Task: estimate the ωB97M-V//ωB97X-D3(BJ) result for the gas-phase dissociative ionization e⁻ + BaMe2 → BaMe⁺ + CH3 + 2 e⁻ (remark: not checked against measurements).
Answer: E_th (thermochemical, 0 K) 6.69 eV

Task: estimate the B2GP-PLYP-D3(BJ)//ωB97X-D3(BJ) result for the electron-induced dipolar dissociation of gaseous CrO2Cl into O⁻ and CrOCl⁺ (remark: not checked against measurements; spin-contaminated; a ground state's spin is unsure).
Answer: E_th (thermochemical, 0 K) 11.46 eV

Task: estimate the r2SCAN-D4//ωB97X-D3(BJ) result for the gas-phase dissociative electron attachment e⁻ + MoPhF5 → MoF5 + Ph⁻ (remark: not checked against measurements).
Answer: E_th (thermochemical, 0 K) 0.80 eV

Q: What does ωB97M-V//ωB97X-D3(BJ) give for the electron-induced dipolar dissociation of gaseous CoOI2 into O⁻ and CoI2⁺ (remark: not checked against measurements; a ground state's spin is unsure)?
A: The E_th (thermochemical, 0 K) is 9.85 eV.

Task: estimate the r2SCAN-D4//ωB97X-D3(BJ) result for the gas-phase dissociative electron attachment e⁻ + ZnH(NEt2) → Zn(NEt2)⁻ + H (remark: not checked against measurements).
Answer: E_th (thermochemical, 0 K) 2.18 eV

Task: estimate the ωB97M-V//ωB97X-D3(BJ) result for the electron-induced dipolar dissociation of gaseous VO2Br into O⁻ and VOBr⁺ (remark: not checked against measurements; unsure, as CCSD(T) disagrees).
Answer: E_th (thermochemical, 0 K) 12.28 eV

Q: What does r2SCAN-D4//ωB97X-D3(BJ) give for the gas-phase dissociative electron attachment e⁻ + ZnEt(OEt) → ZnEt + OEt⁻ (remark: not checked against measurements)?
A: The E_th (thermochemical, 0 K) is 1.97 eV.

Task: estimate the B2GP-PLYP-D3(BJ)//ωB97X-D3(BJ) result for the electron-induced dipolar dissociation of gaseous InF2(OH) into F⁻ and InF(OH)⁺ (remark: not checked against measurements).
Answer: E_th (thermochemical, 0 K) 9.40 eV

Q: What does ωB97M-V//ωB97X-D3(BJ) give for the gas-phase dissociative ionization e⁻ + SrF2 → SrF⁺ + F + 2 e⁻ (remark: not checked against measurements)?
A: The E_th (thermochemical, 0 K) is 11.24 eV.

Task: estimate the r2SCAN-D4//ωB97X-D3(BJ) result for the gas-phase dissociative electron attachment e⁻ + Ti(CH2SiMe3)Cl3 → Ti(CH2SiMe3)Cl2 + Cl⁻ (remark: not checked against measurements).
Answer: E_th (thermochemical, 0 K) 0.94 eV

Q: What does r2SCAN-D4//ωB97X-D3(BJ) give for the gas-phase ion-pair formation e⁻ + Ir(C5Me5)(C2H4) → Ir(C2H4)⁺ + C5Me5⁻ + e⁻ (remark: not checked against measurements)?
A: The E_th (thermochemical, 0 K) is 10.39 eV.

Task: estimate the CCSD(T)//ωB97X-D3(BJ) result for ion-pair production in the gas phase (e + Re(OH)3 → Re(OH)2⁺ + OH⁻ + e) (remark: not checked against measurements; includes a large, rough spin-orbit shift; a ground state's spin is unsure).
Answer: E_th (thermochemical, 0 K) 9.86 eV